First-principles data

Y6AsBi3Sb2 (C2), -1.5% uniaxial strain along [100] by DFT-PBEsol => volume 28.4 Å³/atom